Simulation summary

| Crystal | Space group | Method | Remark | Result |
|---|---|---|---|---|
| Mn<sub>4</sub>GeSe<sub>8</sub> | F-43m | DFT-r2SCAN | - | high-frequency edge of the phonon DOS 252 cm⁻¹; phonon band center 142 cm⁻¹; Debye temperature Θ<sub>D</sub> based on the mean phonon frequency ⟨ω⟩ 273 K; largest phonon band gap 20 cm⁻¹; energy of zero-point lattice vibrations 26.4 meV atom⁻¹; constant-volume specific heat (Cv, 298 K) 0.335 kJ/(kg K) |
| Cd(OH)Cl | P6<sub>3</sub>mc | r²SCAN+rVV10 | - | high-frequency edge of the phonon DOS 3719 cm⁻¹; phonon band center 581 cm⁻¹; Debye temperature Θ<sub>D</sub> based on the mean phonon frequency ⟨ω⟩ 1115 K; largest phonon band gap 2907 cm⁻¹; energy of zero-point lattice vibrations 108.1 meV atom⁻¹; constant-volume specific heat (Cv, 298 K) 0.450 kJ/(kg K) |
| Pd<sub>16</sub>S<sub>7</sub> | I-43m | DFT-r2SCAN | - | high-frequency edge of the phonon DOS 387 cm⁻¹; phonon band center 177 cm⁻¹; Debye temperature Θ<sub>D</sub> based on the mean phonon frequency ⟨ω⟩ 339 K; largest phonon band gap 68 cm⁻¹; energy of zero-point lattice vibrations 32.9 meV atom⁻¹; constant-volume specific heat (Cv, 298 K) 0.276 kJ/(kg K) |
| Bi<sub>2</sub>Cu<sub>5</sub>B<sub>4</sub>O<sub>14</sub> | P-1 | DFT-r2SCAN | - | high-frequency edge of the phonon DOS 1414 cm⁻¹; phonon band center 467 cm⁻¹; Debye temperature Θ<sub>D</sub> based on the mean phonon frequency ⟨ω⟩ 896 K; largest phonon band gap 176 cm⁻¹; energy of zero-point lattice vibrations 86.9 meV atom⁻¹; constant-volume specific heat (Cv, 298 K) 0.421 kJ/(kg K) |
| TaOF3 | Cmcm | r²SCAN+rVV10 | - | high-frequency edge of the phonon DOS 1060 cm⁻¹; highest zone-center longitudinal optical phonon frequency 1060 cm⁻¹; phonon band center 323 cm⁻¹; Debye temperature Θ<sub>D</sub> based on the mean phonon frequency ⟨ω⟩ 620 K; largest phonon band gap 75 cm⁻¹; energy of zero-point lattice vibrations 60.1 meV atom⁻¹ |
| Hg3BeTe4 | P-43m | r²SCAN+rVV10 | - | high-frequency edge of the phonon DOS 407 cm⁻¹; highest zone-center longitudinal optical phonon frequency 404 cm⁻¹; phonon band center 126 cm⁻¹; Debye temperature Θ<sub>D</sub> based on the mean phonon frequency ⟨ω⟩ 242 K; largest phonon band gap 231 cm⁻¹; energy of zero-point lattice vibrations 23.5 meV atom⁻¹ |
| AgZnF3 | R-3 | DFT-r2SCAN | - | high-frequency edge of the phonon DOS 446 cm⁻¹; highest zone-center longitudinal optical phonon frequency 446 cm⁻¹; phonon band center 209 cm⁻¹; Debye temperature Θ<sub>D</sub> based on the mean phonon frequency ⟨ω⟩ 401 K; largest phonon band gap 8 cm⁻¹; energy of zero-point lattice vibrations 38.9 meV atom⁻¹ |
| BiB<sub>2</sub>O<sub>4</sub>F | P3<sub>2</sub> | DFT-r2SCAN | - | high-frequency edge of the phonon DOS 1177 cm⁻¹; highest zone-center longitudinal optical phonon frequency 1164 cm⁻¹; phonon band center 542 cm⁻¹; Debye temperature Θ<sub>D</sub> based on the mean phonon frequency ⟨ω⟩ 1039 K; largest phonon band gap 62 cm⁻¹; energy of zero-point lattice vibrations 100.8 meV atom⁻¹ |
| InAlVF<sub>6</sub> | P312 | r²SCAN+U | - | high-frequency edge of the phonon DOS 635 cm⁻¹; highest zone-center longitudinal optical phonon frequency 635 cm⁻¹; phonon band center 291 cm⁻¹; Debye temperature Θ<sub>D</sub> based on the mean phonon frequency ⟨ω⟩ 559 K; largest phonon band gap 59 cm⁻¹; energy of zero-point lattice vibrations 54.2 meV atom⁻¹ |
| YRhTe | F-43m | DFT-r2SCAN | - | high-frequency edge of the phonon DOS 201 cm⁻¹; highest zone-center longitudinal optical phonon frequency 200 cm⁻¹; phonon band center 136 cm⁻¹; Debye temperature Θ<sub>D</sub> based on the mean phonon frequency ⟨ω⟩ 260 K; largest phonon band gap 15 cm⁻¹; energy of zero-point lattice vibrations 25.2 meV atom⁻¹ |
| HgSe | P6<sub>3</sub>/m | r²SCAN+rVV10 | may be too low, without LO-TO splitting | high-frequency edge of the phonon DOS 205 cm⁻¹ |
| BaBiO(BO3) | C2/m | DFT-r2SCAN | - | high-frequency edge of the phonon DOS 1355 cm⁻¹; highest zone-center longitudinal optical phonon frequency 1355 cm⁻¹; phonon band center 399 cm⁻¹; Debye temperature Θ<sub>D</sub> based on the mean phonon frequency ⟨ω⟩ 766 K; largest phonon band gap 329 cm⁻¹; energy of zero-point lattice vibrations 74.3 meV atom⁻¹ |
| Li<sub>16</sub>Nb<sub>2</sub>ON<sub>8</sub> | R-3 | DFT-r2SCAN | - | high-frequency edge of the phonon DOS 825 cm⁻¹; highest zone-center longitudinal optical phonon frequency 815 cm⁻¹; phonon band center 424 cm⁻¹; Debye temperature Θ<sub>D</sub> based on the mean phonon frequency ⟨ω⟩ 814 K; largest phonon band gap 29 cm⁻¹; energy of zero-point lattice vibrations 78.9 meV atom⁻¹ |
| HgGeS | P3m1 | r²SCAN+rVV10 | - | high-frequency edge of the phonon DOS 386 cm⁻¹; highest zone-center longitudinal optical phonon frequency 386 cm⁻¹; phonon band center 135 cm⁻¹; Debye temperature Θ<sub>D</sub> based on the mean phonon frequency ⟨ω⟩ 260 K; largest phonon band gap 104 cm⁻¹; energy of zero-point lattice vibrations 25.2 meV atom⁻¹ |
| BaHf<sub>2</sub>F<sub>11</sub> | Ibam | DFT-r2SCAN | has imaginary modes; may be too low, without LO-TO splitting | high-frequency edge of the phonon DOS 603 cm⁻¹ |
| Mg<sub>2</sub>In<sub>2</sub>Se<sub>4</sub>S | P-3m1 | r²SCAN+rVV10 | - | high-frequency edge of the phonon DOS 323 cm⁻¹; highest zone-center longitudinal optical phonon frequency 323 cm⁻¹; phonon band center 158 cm⁻¹; Debye temperature Θ<sub>D</sub> based on the mean phonon frequency ⟨ω⟩ 303 K; largest phonon band gap 0 cm⁻¹; energy of zero-point lattice vibrations 29.4 meV atom⁻¹ |